DFT results

Task: estimate the PBE+D3(BJ) result for trigonal Se (space group P3221).
Answer: unit cell dimension a 4.058 angstrom and lattice parameter c 5.137 angstrom
When it is measured, a = 4.366, c = 4.959 Å (hexagonal (hP3)).

Q: What does GGA-PBEsol give for AlVC2 (space group P3m1)?
A: The N(E) within ~0.4 eV of E_F is 0.233 states/eV per atom.

Task: estimate the GGA-PBEsol result for L12 LuGa3 (remark: doubtful).
Answer: N(E) within ~0.4 eV of E_F 0.307 states/eV per atom

Q: What does LDA give for BiRuO3 (space group R3c) (remark: doubtful)?
A: The N(E) within ~0.4 eV of E_F is 0.627 states/eV per atom.

Task: estimate the r²SCAN result for an O atom occupying a N lattice site (site 3 of 4) in ScInN2 (space group P2/m) (1/12 substitution).
Answer: unit cell dimension a 5.593 angstrom, cell length b 3.262 angstrom, lattice parameter c 7.984 angstrom, average of the 6 shortest interatomic distances from the doping site 2.348 angstrom and relative variation of the volume per atom 0.403 %

Q: What does GGA-PBE give for the (11-20) surface of AlB2P2As (space group P3m1) (7.0 Å film)?
A: The E_vac − E_VBM is 5.25 eV.

Q: What does LDA give for a neutral Si-on-Ni antisite defect in PdNiSi (space group P31m) (27-atom host supercell)?
A: The mean radial displacement of the defect's first coordination shell (positive outward) is 0.206 angstrom and the displacement d_max of the most displaced host atom is 0.248 angstrom.

Task: estimate the rev-vdW-DF2 result for Sc2Ge2SeS4 (space group P3m1).
Answer: average volume per atom 21.1 Å³ per atom